Calculated properties

Q: What does r2SCAN meta-GGA give for Hg2Zn3S2Te3 (space group R3m) (+1% biaxial strain in the (10-10) plane)?
A: The cell length a is 4.239 angstrom, the unit-cell edge length c is 52.88 angstrom, the calculated density is 6.262 g cm⁻³, the ⟨dNN⟩ is 2.511 angstrom, the distance from tellurium to the closest atom in its first coordination shell is 2.630 angstrom and the longest Te–neighbour distance in the first coordination sphere is 2.820 angstrom.

Task: estimate the HSE06 hybrid DFT result for monoclinic ordered Sr0.75Ca0.25Se2 (space group P2) (+1.6% [001] uniaxial strain).
Answer: cell length a 8.745 angstrom, lattice parameter b 4.669 angstrom, unit-cell edge length c 9.410 angstrom, calculated density 4.514 g cm⁻³, ⟨dNN⟩ 2.652 angstrom and distance from selenium to the closest atom in its first coordination shell 2.409 angstrom

Q: What does r2SCAN meta-GGA give for tetragonal InAl2P3 (space group I-4m2) (+1% [001] uniaxial strain)?
A: The cell length a is 3.953 angstrom, the unit-cell edge length c is 17.02 angstrom, the calculated density is 3.269 g cm⁻³, the ⟨dNN⟩ is 2.407 angstrom, the distance from phosphorus to the closest atom in its first coordination shell is 2.379 angstrom and the longest P–neighbour distance in the first coordination sphere is 2.531 angstrom.

Task: estimate the r2SCAN meta-GGA result for Al4NSb3 (space group I-42m) (+3% uniaxial strain along [110]).
Answer: cell length a 5.832 angstrom, unit-cell edge length c 10.92 angstrom, calculated density 4.360 g cm⁻³, ⟨dNN⟩ 2.227 angstrom, distance from aluminum to the closest atom in its first coordination shell 1.957 angstrom and longest Al–neighbour distance in the first coordination sphere 1.963 angstrom

Q: What does r2SCAN+D3(BJ) give for trigonal ordered In0.5Ga0.5S0.5Te0.5 (space group P-3m1) (-0.5% isotropic strain within the (0001) plane)?
A: The cell length a is 3.931 angstrom, the unit-cell edge length c is 16.68 angstrom, the calculated density is 5.120 g cm⁻³, the ⟨dNN⟩ is 2.565 angstrom, the distance from indium to the closest atom in its first coordination shell is 2.608 angstrom and the longest In–neighbour distance in the first coordination sphere is 2.766 angstrom.

Task: estimate the r2SCAN meta-GGA result for monoclinic ScFePt2 (space group C2/m).
Answer: cell length a 5.675 angstrom, lattice parameter b 5.678 angstrom, unit-cell edge length c 3.805 angstrom, calculated density 13.30 g cm⁻³, ⟨dNN⟩ 2.765 angstrom and average distance between Sc and its 12 nearest neighbours 2.790 angstrom

Task: estimate the r2SCAN meta-GGA result for tetragonal ordered Mg0.5Hg0.5SiP2 (space group I-4).
Answer: cell length a 5.674 angstrom, unit-cell edge length c 10.43 angstrom, calculated density 4.005 g cm⁻³ and ⟨dNN⟩ 2.328 angstrom

Task: estimate the r2SCAN+rVV10 result for orthorhombic Ni2Te (space group Cmcm) (+1% isotropic strain within the (010) plane).
Answer: cell length a 3.636 angstrom, lattice parameter b 15.63 angstrom, unit-cell edge length c 3.676 angstrom, calculated density 7.790 g cm⁻³, ⟨dNN⟩ 2.458 angstrom and distance from tellurium to the closest atom in its first coordination shell 2.457 angstrom